Crystal, Space group, Theory, Remark, E_f [eV/atom]
Br6 In2 Ra1, No. 146, r2SCAN+D3(BJ), -, -1.5
Pt2 Rh1 Sn2, No. 164, LDA, -, -0.2
C2 Mg1 Sc2, No. 164, PBEsol, -, -0.2
Ag1 In1 Se3 Zn1, No. 8, r2SCAN, -, -0.6
Al1 As1 Bi2 Ga3 P1, No. 25, HSE06, doubtful: it includes the strain energy of another functional's geometry, -0.2
Mg3Ag2Zn, Cmmm, MS-PBEl, doubtful: it includes the strain energy of another functional's geometry, -0.2
Mn2 Pb2 Y1, No. 139, r2SCAN, not the ground state, -0.1
Ag2 Mg1 Te2, No. 164, PET-OMAD-S (machine-learned potential), -, -0.3